HSE06 hybrid DFT predicts that O8ScV2Y in No. 119 (remark: doubtful: it includes the strain energy of another functional's geometry) has an enthalpy of mixing ΔH_mix from the I41/amd end members YVO4 and ScVO4 of 16.72 meV atom⁻¹.